DFT results

PBEsol gives Cd2TiSnO6 (R3) (-2% biaxial strain in the (0001) plane) a hole effective mass m_h* harmonically averaged over directions of 1.117 m0 and a ⟨σ_∥⟩ (tension positive) of -6.261 GPa.